First-principles data

GaN (P63mc) with Hf on 6.25% of the Ga sites (2.7×10²¹ cm⁻³), periodic array of neutral dopants, at the undoped r2SCAN lattice, no spin-orbit coupling by TASK on r2SCAN geometries (remark: not checked against measurements) => number of free electrons per dopant atom 1
In_Mg-doped MgZnO2 (Pmc2_1, 3.12% of Mg sites, 6.6×10^20 cm^-3), neutral dopants arranged periodically in an ordered alloy, fixed undoped r2SCAN cell, without spin-orbit interaction by TASK on r2SCAN geometries (remark: not checked against measurements) => number of free electrons per dopant atom 1